Simulation summary

Formula  Space group  System  Functional  Result
rhombohedral Ta4B3P  R-3m, rhombohedral  -  PET-MAD-S 1.6 (machine-learned potential)  frequency of the lowest Γ-point optical mode (negative values denote imaginary frequencies) 85.48 cm⁻¹
monoclinic HfSn2S2Se4  Cm, monoclinic  -  PET-OMat-S+D3(BJ) (machine-learned potential)  frequency of the lowest Γ-point optical mode (negative values denote imaginary frequencies) 42.29 cm⁻¹
monoclinic SbCl5  P21/c, monoclinic  at a pressure of 4 GPa  PET-MAD-S 1.6+D3(BJ) (machine-learned potential)  frequency of the lowest Γ-point optical mode (negative values denote imaginary frequencies) 43.91 cm⁻¹
orthorhombic Zr2ZnAl  Pmmm, orthorhombic  -  MACE-MPA-0 (machine-learned potential)  frequency of the lowest Γ-point optical mode (negative values denote imaginary frequencies) 97.46 cm⁻¹
orthorhombic Mn13Fe3  Amm2, orthorhombic  -  MEAM (force field)  frequency of the lowest Γ-point optical mode (negative values denote imaginary frequencies) 81.10 cm⁻¹
Co6NiTa2Ti2  P3m1  -  MACE-MPA-0 (machine-learned potential)  frequency of the lowest Γ-point optical mode (negative values denote imaginary frequencies) 53.64 cm⁻¹
cubic Li3GaN2  Ia-3, cubic  -  r2SCAN  frequency of the lowest Γ-point optical mode (negative values denote imaginary frequencies) 149.4 cm⁻¹; average high-frequency dielectric constant 4.747; n_avg (long-wavelength limit, mean over directions) 2.179; birefringence Δn (ne − no) 0.000
tetragonal CaCoNiGe2  P42/mmc, tetragonal  -  MACE-MPA-0 (machine-learned potential)  frequency of the lowest Γ-point optical mode (negative values denote imaginary frequencies) 68.25 cm⁻¹